Task: estimate the rev-vdW-DF2 result for the band of the symmetric C-H stretch of CH3 bonded to C (3 modes per cell) at the reacting site after the step N-H* + Hf(NEtMe)4 → N-Hf(NEtMe)3* + HNEtMe on alpha-cristobalite SiO2 (101) surface carrying 4.9 × 10¹⁴ NH2/cm² (1.6 nm² per periodic cell) (remark: such values missed their lab check in r2SCAN+rVV10; one of several forms of this termination; the product may have lower forms).
Answer: harmonic freq. (intensity-weighted avg.) 2927 cm⁻¹

Task: estimate the ωB97M-V//r²SCAN+rVV10 result for Ti(OMe)4 adsorbed on bare Si(100), with buckled dimers (p(2×2)) (adsorbed without dissociation, 0.85/nm²) (remark: the same calculation in r2SCAN+rVV10 missed its lab check; counts from the monomer, though the vapour can be largely dimers).
Answer: adsorption energy, negative when adsorption is favourable -2.90 eV

Task: estimate the RPBE//rev-vdW-DF2 result for the dissociation of adsorbed AlI3 into adsorbed AlI2 and I on Mo(111) (remark: this method puts whole depositions too far uphill).
Answer: reaction energy E_rxn, non-interacting separate adsorbates -0.59 eV

Q: What does HSE06 on r²SCAN geometries give for a Zn atom (bonded to 4 O; 3.32 Å from the defect) at an O vacancy holding one H (charge -1; as H on metal; the missing O was bonded to 1 In, 1 Ga and 2 Zn; nearest metals Zn at 1.9 Å, Ga at 1.9 Å, In at 2.3 Å, Zn at 2.4 Å and Ga at 3.5 Å) in a-InGaZnO4 (low density, 5.53 g/cc) (remark: such values missed their lab check; a learned potential made the glass; it may ionize in a larger cell; metals trap two of the electrons, and in HSE06 such forms are almost never as stable as charge +1; the sign means little, as η is near 1)?
A: The ⁶⁷Zn quadrupolar coupling constant C_Q is 29.7 MHz.

Task: estimate the r²SCAN + spin-orbit coupling result for B2 LuAu (Pm-3m) (r2SCAN structure).
Answer: Sharvin conductance per unit area through the (001) plane 0.591 ×10¹⁵ S/m², Sharvin conductance per unit area through the (110) plane 0.668 ×10¹⁵ S/m² and Sharvin conductance per unit area through the (111) plane 0.715 ×10¹⁵ S/m²

Task: estimate the r2SCAN meta-GGA result for the nitrogen-hydrogen pair (N_O–H_i) in alpha-Al2O3 (in the q = 0 charge state) (remark: such values missed their lab check).
Answer: ΔEB(O 1s) w.r.t. perfect bulk (initial-state approx., 1 atom, 2.3 Å from defect center) 0.10 eV, ΔEB(O 1s) w.r.t. perfect bulk (initial-state approx., 1 atom, 2.4 Å from defect center) -0.03 eV, O 1s binding-energy shift from the defect-free crystal in the initial-state approximation (average of 2 atoms 2.5 Å from the defect center) -0.03 eV, O 1s binding-energy shift from the defect-free crystal in the initial-state approximation (average of 2 atoms 2.6 Å from the defect center) -0.08 eV, O 1s binding-energy shift from the defect-free crystal in the initial-state approximation (average of 2 atoms 2.9 Å from the defect center) -0.05 eV and ΔEB(O 1s) w.r.t. perfect bulk (initial-state approx., 1 atom, 3.8 Å from defect center) 0.09 eV

Task: estimate the optB88-vdW//rev-vdW-DF2 result for the reaction CCHCHCHCCH2CH2CO* → CCHCHCHCCHCH2CO* + H* on Rh(111) (remark: not checked against measurements).
Answer: reaction energy E_rxn, non-interacting separate adsorbates 0.02 eV

Task: estimate the rev-vdW-DF2 result for the transition state for diffusion of B into the Ru/Si-terminated CsCl-type RuSi(110) surface (1.4 B atoms/nm², between its most stable site up to 2.15 Å deep and that 2.15 to 4.3 Å deep).
Answer: lower frequency of the two B modes orthogonal to the reaction coordinate in a rigid host 623 cm⁻¹ and wavenumber ν̃ of the higher of two localised B modes across the path in a static lattice 901 cm⁻¹

Task: estimate the r2SCAN meta-GGA result for an O atom (bonded to 3 Ga; to 2 Ga without the defect; 2.63 Å from the defect) at interstitial H (charge -1; as H on metal; nearest metals Ga at 1.6 Å, Ga at 2.4 Å, Ga at 2.6 Å, Ga at 2.9 Å and Ga at 2.9 Å) in am-Ga2O3 (remark: such values missed their lab check; a learned potential made the glass; the structure isn't a minimum in HSE06; usually not the lowest form at this charge).
Answer: ¹⁷O quadrupolar coupling constant C_Q 6.11 MHz and asymmetry parameter of the nuclear quadrupole interaction 0.76

Task: estimate the harmonic transition-state theory on r²SCAN+rVV10//rev-vdW-DF2 result for the reaction Ru(C2H5)Cp(CO)2* + O* → Ru(C2H5)Cp(CO)* + CO2* on Ru(0001) (remark: the same calculation in rev-vdW-DF2 missed its lab check on barriers; the saddle is only one stage's, and another may be higher; DFT didn't follow the whole path).
Answer: log₁₀(k1/s⁻¹), forward step, per site with θ = 1 for each adsorbed reactant, T = 200 °C -5.2, log₁₀(k1/s⁻¹), forward step, per site with θ = 1 for each adsorbed reactant, T = 300 °C -2.1, log₁₀(k1/s⁻¹), forward step, per site with θ = 1 for each adsorbed reactant, T = 400 °C 0.0 and log10 kb (s⁻¹ per site, unit coverages) at 300 °C 4.0

Q: What does r²SCAN+rVV10 with HSE06 band edges + a hydrogenic model with r²SCAN's band mass give for Hf on Cd's site in wurtzite CdSe (P63mc) (in the growth that favours it most, with chemical potentials relative to the elements of -1.73 eV for Hf and 0 eV for Cd) (remark: not checked against measurements)?
A: The ΔEf(q = +1) with the Fermi energy at the VBM is 0.29 eV and the ΔEf(q = 0) with the Fermi energy at the VBM is 1.86 eV.

Task: estimate the r²SCAN on r²SCAN+rVV10 geometries result for an N atom (in C8H25HfN4; bonded to 2 C and Hf) of reacted Hf(NMe2)4 (turned into C8H25HfN4 (with H from the slab, on O)) on 4H-SiC(0001) surface with one OH bonded to each topmost Si atom (surface coverage 1.02 nm⁻²) (remark: an idealized termination; other products may be lower).
Answer: net Bader charge of the nitrogen atom in the ground state -1.28 e, q_Bader(N) with the core hole (hole charge included) -1.20 e and increase in the adsorbate's Bader electron population with the core hole (an overestimate of the charge transfer) 0.14

Q: What does ωB97M-V//r²SCAN+rVV10 give for N2O adsorbed on bare monoclinic HfO2(-111) (coverage 0.76 per nm², intact)?
A: The adsorption energy, negative when adsorption is favourable is -0.64 eV.

Task: estimate the HSE06 + Boltzmann transport with a constant relaxation time result for ZrOsGe (P-62m) (r²SCAN geometry) (remark: the same calculation in r2SCAN missed its lab check on Hall coefficients for a constant mean free path; a component's sign depends on the scattering that is assumed; so anisotropic that a polycrystal's value can lie far from the mean).
Answer: ordinary RH at 295 K (H ∥ a, low-field limit, negative if electron-like) 0.891 ×10⁻¹⁰ m³/C, ordinary part of the weak-field Hall coefficient at 295 K for H//c (RH < 0 if electron-like) -20.2 ×10⁻¹⁰ m³/C and direction-averaged ordinary low-field Hall coefficient RH at 295 K (negative for electrons) -6.14 ×10⁻¹⁰ m³/C

Q: What does PBEsol on HSE06 geometries give for interstitial F in wurtzite GaN (P63mc) (charge 0, spin 1/2, about Cs symmetry, nucleus: Ga with 4 N at 1.93 to 1.95 Å, 4.1 Å from the atom with the most spin, mean of 2 alike) (remark: this charge is never the stable one; the isotropic part lacks core polarization)?
A: The ⁶⁹Ga isotropic hyperfine coupling is -2.09 MHz and the anisotropic part (A∥ − a_iso)/2 of the ⁶⁹Ga hyperfine interaction is 2.40 MHz.

Q: What does RPBE give for NiAl (Pm-3m) (stretched equally in all directions within (111), thickness unconstrained) (remark: past the first instability in r2SCAN)?
A: The average in-plane true stress at 22% biaxial strain is 24.5 GPa.

Task: estimate the DD-RSH-CAM result for interstitial Zn in YAG (Y3Al5O12) (Ia-3d).
Answer: d_min(Zn–O), q = +2 1.82 Å, d_min(Zn–O), q = +1 1.84 Å and d_min(Zn–O), q = 0 1.95 Å

Task: estimate the ωB97M-V//r²SCAN+rVV10 result for Hf(NEtMe)4 adsorbed on amorphous Si3N4 with 4.3 NH2 and 4.3 NH per nm² (coverage 0.43 per nm², intact) (remark: not checked against measurements; partly dissociated, with a bond stretched by over 18%; one small patch, and a learned potential made the glass; the surface is metastable, as it has a lower form; a bond of the surface opens).
Answer: adsorption energy, negative when adsorption is favourable -1.51 eV

Task: estimate the transition-state theory with Eckart tunneling on ωB97M-V//ωB97X-D3(BJ) result for the gas-phase silylation reaction Ti(CH3)Cl3 + Si2H6 → Ti(SiH3)Cl3 + SiH3CH3 (remark: not checked against measurements; a lower saddle may exist).
Answer: log10 of the per-collision reaction probability at 100 °C in the high-pressure limit -28.0, log10 of the per-collision reaction probability at 200 °C in the high-pressure limit -23.4, log10 of the per-collision reaction probability at 300 °C in the high-pressure limit -20.4 and log10 of the per-collision reaction probability at 400 °C in the high-pressure limit -18.3

Q: What does PBE0-D4//rev-vdW-DF2 give for solid-state TiBr4 (molecular crystal, space group Pa-3, 8 formula units per primitive cell) (remark: the same calculation in rev-vdW-DF2 missed its lab check on differences between like compounds)?
A: The static sublimation energy without vibrational contributions is 72.5 kJ/mol, the sublimation enthalpy ΔH_sub at 298 K is 67.5 kJ/mol and the DFT-D4 dispersion term in the electronic sublimation energy is 80.5 kJ/mol.

Task: estimate the LAK on r²SCAN geometries result for an In atom (bonded to 5 O and 1 H; to 6 O without the defect; 2.00 Å from the defect) at an O vacancy holding two H (charge 0; as two H on metals; the missing O was bonded to 3 In; nearest metals In at 2.1 Å, In at 2.1 Å, In at 2.1 Å, Ga at 3.2 Å and Zn at 3.7 Å) in In-Ga-Zn oxide (amorphous, 1:2:1 metal atomic ratio) (remark: such values missed their lab check, which had only other elements; a learned potential made the glass).
Answer: ¹¹⁵In quadrupolar coupling constant C_Q 180 MHz

Q: What does r²SCAN+rVV10 give for the reaction Si-C + H2 → Si-H + H-C of one molecule with one Si-C bond in amorphous SiOCN with 11% H (modelled as Si40O40N18C10H14) (at one 1.99 Å bond picked for a low transition state, with the attacked Si bonded to 2 O, 1 N and 1 C, and the leaving C to 4 Si at angles of 101°, 109° and 119° to the bond) (remark: barely checked against measurements; the glass is a bond-switching model; other bonds change too; probably about 0.2 eV too low, to judge by coupled cluster on molecules)?
A: The transition-state energy relative to the gas-phase molecule and pristine glass is 1.92 eV and the E_act with respect to the molecule's most favorable state next to the bond is 2.06 eV.